crystal; symmetry; functional; result
Au₄Cu₁₅Mn; No. 123; r2SCAN meta-GGA; "partial DOS of Mn 3d states at E_F per eV and Mn atom 0.45; partial DOS of Cu 3d states at E_F per eV and Cu atom 0.099; partial DOS of Au 5d states at E_F per eV and Au atom 0.074"
C10H10O4; P-1; r2SCAN meta-GGA; r2SCAN E_g w/o SOC 3.72 eV